DFT results

tetragonal HgInGa4Se8 (P-42m) by LDA => average DOS within approximately ±0.4 eV of the Fermi level 0.269 states/eV per atom
InNbO4 (P2/c), +1.5% uniaxial strain along [010] by r²SCAN => median energy of optical excitations 7.455 eV, strain energy Es 1.293 meV per atom, uniaxial tensile stress (negative in compression) 2.369 GPa
Mo (Im-3m), -2.4% uniaxial strain along [001] by r2SCAN+rVV10 => average DOS within approximately ±0.2 eV of the Fermi level 0.572 states/eV per atom, mean carrier speed at the Fermi energy 8.441 10⁵ m/s, strain energy Es 13.12 meV per atom, uniaxial tensile stress (negative in compression) -11.17 GPa
cubic K2SrPbI6 (Fm-3m) by DD-r2SCANH => computed bandgap 5.0 eV
hexagonal Xe (P63/mmc), external pressure of 3 GPa by LDA (remark: without LO-TO splitting) => highest Γ-point phonon frequency 94 cm⁻¹
tetragonal CsRbHgTe (P4/nmm) by PET-OMAD-S (machine-learned potential) => volume 40 A^3/atom
Na3InCl6 (R3) by SCAN => CBM effective mass 0.70 mₑ
orthorhombic Ag2SiO3 (P212121), (001) biaxial strain, ε∥ = +1.5%, ε⊥ = 0 by r²SCAN => orientationally averaged effective hole mass (harmonic average) 2.150 mₑ, strain energy Es 3.430 meV per atom, average in-plane normal stress (+ tensile, − compressive) 2.996 GPa